Q: What does r2SCAN meta-GGA give for tetragonal W2Ta3Ni [P4/mmm, No. 123] (shear strain of +6.75% between the [001] and [100] directions)?
A: The near-Fermi-level density of states (DOS, window half-width ≈ 0.2 eV) is 0.880 states/eV per atom, the strain energy is 16.27 meV/atom and the stress in shear is 4.957 GPa.

Task: estimate the HSE06 hybrid DFT result for zircon-type HfSiO4 (-0.5% (001) biaxial strain).
Answer: calculated lowest direct band-gap energy E_dir 7.711 eV, strain energy 0.845 meV/atom and average of the two in-plane principal stresses (tension taken as positive) -2.196 GPa

Task: estimate the r2SCAN meta-GGA result for cubic TiMnPtAl [F-43m, No. 216].
Answer: electron band mass 0.94 mₑ

Task: estimate the r2SCAN meta-GGA result for orthorhombic Ni2AgPt4 [Imm2, No. 44].
Answer: D_calc 16.45 g/cm^3, mean distance to the closest neighbouring atom 2.667 Å, a 2.739 Å, unit-cell parameter b 3.794 Å, length of lattice vector c 19.54 Å and ⟨d⟩ from the Pt site to its 12 NNs 2.735 Å